compound & symmetry & case & theory & surface energy per unit area [J/m2] \\
\hline
Al4GeAs3 & P-43m & (111) surface & r²SCAN & 0.70 \\